First-principles data

Calculations on F-adsorbed Si(111) (θ = 11.7 F/nm², clean starting surface: 2×2 with adatoms and rest atoms) (A = 1.53 nm² per surface cell) with r2SCAN+rVV10 (remark: a rebuilt layer, which a real surface needn't reach; from a provisional projection) yield a mean F-Si ICOHP (added F bonded to 1 Si) of -8.50 eV and a mean F-Si bond order ICOBI (added F bonded to 1 Si) of 0.68.